{"formula": "OH-terminated amorphous Al2O3 (7.2 OH nm⁻²)", "case": "reaction O-H* + MoCl5 → O-MoCl4* + HCl at a full inhibitor layer of acetylacetone (enol) (bound by Hacac + OH* → C5H7O2* + H2O; 3.6 per nm²), less one molecule per cell,, 1.11 nm² surface unit cell, gas-phase pressure of 10 Pa", "xc": "transition-state theory on rev-vdW-DF2//r2SCAN+rVV10", "remark": "not checked against measurements; from a constrained structure, not a true saddle; one patch of a glass that a learned potential made; the slab has a lower form; the top may be a constrained point on the way into the layer; with estimated vibrations", "Ea(from adsorbed state, 400 °C) in the Arrhenius rate law [eV]": 0.40, "log10 of the rate constant from the adsorbed state in s⁻¹ at 400 °C": 9.0, "log10 γ (γ = reaction probability per collision) at 400 °C": -3.9}
{"formula": "disordered RuO2/Ru(0001) with 3.8 OH nm⁻², a stand-in for ruthenium's native oxide", "case": "HfCl4 adsorbed on a full inhibitor layer of 3-hexyne (bound by hexyne → C6H10*; 0.6 per nm²), 1.57 nm² surface unit cell, gas-phase pressure of 10 Pa", "xc": "transition-state theory on optB88-vdW//r2SCAN+rVV10", "remark": "not checked against measurements; its electronic state is in doubt; one patch of a glass that a learned potential made; with estimated vibrations", "base-10 logarithm of the equilibrium fractional coverage of the intact adsorbate at 250 °C, without reactions": 0.0}
{"formula": "clean (001) surface of C54-TiSi2", "case": "reaction Hf(NMe2)4 → C8H23HfN4* + H* (by C-H scission; Hf(NMe2)4 = tetrakis(dimethylamido)hafnium) at a full inhibitor layer of trimethoxy(propyl)silane (bound by Si(nPr)(OMe)3 → SiC5H13O2* + CH3O*; 1.3 per nm²), 1.57 nm² surface unit cell, gas-phase pressure of 10 Pa", "xc": "transition-state theory on r2SCAN+rVV10", "remark": "not checked against measurements; an unconfirmed saddle; the slab has a lower form; with estimated vibrations", "Ea(from adsorbed state, 250 °C) in the Arrhenius rate law [eV]": 0.73, "log10 of the rate constant from the adsorbed state in s⁻¹ at 250 °C": 1.0, "log10(k_rev/s⁻¹) at 250 °C": 12.6, "log10 γ (γ = reaction probability per collision) at 250 °C": -11.7}
{"formula": "OH-terminated amorphous HfO2 (6.7 OH nm⁻²)", "case": "reaction O-H* + HfCl4 → O-HfCl3* + HCl at a full inhibitor layer of CF3C2H4SH (bound by CF3C2H4SH + OH* → C3H4SF3* + H2O; 3.3 per nm²), 1.19 nm² surface unit cell, gas-phase pressure of 10 Pa", "xc": "transition-state theory on optB88-vdW//r2SCAN+rVV10", "remark": "not checked against measurements; one patch of a glass that a learned potential made; the separated products may be too high; with estimated vibrations", "Arrhenius activation energy for desorption of the gaseous product at 250 °C [eV]": 0.35, "base-10 logarithm of the product desorption rate constant in s⁻¹ at 250 °C": 10.8}
{"formula": "W(110) (clean surface)", "case": "H2 adsorbed on a full inhibitor layer of trimethoxy(phenyl)silane (bound by SiPh(OMe)3 → SiC9H13O3* + ½ H2; 1.3 per nm²), 1.48 nm² surface unit cell, gas-phase pressure of 10 Pa", "xc": "transition-state theory on rev-vdW-DF2//r2SCAN+rVV10", "remark": "r2SCAN+rVV10 missed its lab check on layers' densities and losses; some of the layer's molecules broke further as it was packed", "base-10 logarithm of the equilibrium fractional coverage of the intact adsorbate at 250 °C, without reactions": -7.7}
{"formula": "Mo(110) (clean surface)", "case": "AlCl3 adsorbed on a full inhibitor layer of (dimethylamino)trimethylsilane (bound by SiMe3(NMe2) → SiC5H14N* + ½ H2; 2.0 per nm²), 1.54 nm² of surface per supercell", "xc": "r2SCAN+rVV10", "remark": "not checked against measurements; the inhibitors move aside, over an unknown barrier", "molecular E_ads, negative for exothermic adsorption [eV]": -2.28}
{"formula": "Cu(111) (clean surface)", "case": "reaction C12H28NSi* + H2O → SiMe2(nOct)(NMe2) + OH* at a full inhibitor layer of (dimethylamino)dimethyl(octyl)silane (bound by SiMe2(nOct)(NMe2) → SiC12H28N* + ½ H2; 1.3 per nm²), 1.48 nm² of surface per supercell", "xc": "r2SCAN+rVV10", "remark": "this method missed its lab check on layers' densities and losses", "ΔE, separated reactants → adsorbed products [eV]": -0.69, "ΔE, separated reactants → separated products [eV]": 1.01, "ΔE, separated reactants → separated products, annealed surface [eV]": 0.88, "E_des of the gaseous product [eV]": 1.70}
{"formula": "bare TiN(100) surface", "case": "tricarbonyl(trimethylenemethane)ruthenium adsorbed on a full inhibitor layer of butanoic acid (bound by nPrCOOH → C4H7O2* + ½ H2; 5.6 per nm²), 1.78 nm² surface unit cell, gas-phase pressure of 10 Pa", "xc": "transition-state theory on rev-vdW-DF2//r2SCAN+rVV10", "remark": "not checked against measurements; its electronic state is in doubt; with estimated vibrations", "base-10 logarithm of the equilibrium fractional coverage of the intact adsorbate at 250 °C, without reactions": -10.9}